Computed values

Compound & Space group & Case & Theory & Mean nearest-neighbour (NN) spacing [Å] & Separation of the film's two opposite outermost atomic planes [Å] & Shortest nearest-neighbor distance [Å] \\
\hline
YSc2InN4 (100) surface & I-4m2, no. 119 & t_film = 7.0 Å & GGA-PBE & 2.236 & 4.746 & 2.169 \\
Mo & Im-3m & (001) surface, 6.3 Å film & GGA-PBEsol & 2.587 & 4.373 & 2.587 \\